Simulation summary

hexagonal La3Ni2IrZn3 (P-6, no. 174) by LAK (remark: doubtful: it includes the strain energy of another functional's geometry) -> enthalpy of mixing ΔH_mix from the P-62m end members LaIrZn and LaNiZn -11.67 meV per atom